DFT results

- amorphous HfO2 with 6.7 OH per nm², reaction O-[C6H15Si]* + Hf(NMe2)4 → O-Hf(NMe2)3* + [C6H15Si]NMe2 (Hf(NMe2)4 = tetrakis(dimethylamido)hafnium) at a full inhibitor layer of butyl(dimethylamino)dimethylsilane (bound by SiMe2(nBu)(NMe2) + H* → SiC6H15* + C2H7N; 2.5 per nm²), less one molecule per cell,, 1.19 nm² cell, gas at 10 Pa: transition-state theory on optB88-vdW//r2SCAN+rVV10 (remark: not checked against measurements; from a constrained structure, not a true saddle; one patch of a glass that a learned potential made; with estimated vibrations) log10 k_fwd (k_fwd in s⁻¹, adsorbed reactant) at 250 °C -5.3